{"formula": "delafossite copper indium oxide", "xc": "hybrid DFT (HSE06)", "HSE06 conduction-band complexity factor": 1, "HSE06 electron effective mass along the lightest direction [m0]": 0.44, "largest principal electron effective mass (HSE06) [m0]": 0.53, "assured HSE06 conduction-band complexity factor": 1, "assured DOS mass md* for electrons from HSE06 [m0]": 0.46, "smallest vertical energy difference, up to 5 eV, between the electron band and the next band near the conduction band edge in HSE06 [eV]": 3.69}
{"formula": "rhombohedral NiFe2Ti3(PO4)6", "sg": "R3", "xc": "r²SCAN+U", "density ρ [g/cm^3]": 3.36, "energy above the lowest-energy combination of other phases [meV atom⁻¹]": 18}
{"formula": "cubic Al4SbAs3", "sg": "P-43m", "xc": "HSEsol", "remark": "without LO-TO splitting", "highest-frequency Γ mode without LO–TO splitting [cm⁻¹]": 398}
{"formula": "rhombohedral Cs4BaI5", "sg": "R-3m", "xc": "DFT (r2SCAN)", "bulk modulus [GPa]": 11}